Computed values

| formula | space group | method | remark | highest zone-center phonon frequency [cm⁻¹] |
|---|---|---|---|---|
| Sr6S5Se | C2/m | DFT-PBEsol | without LO-TO splitting | 237 |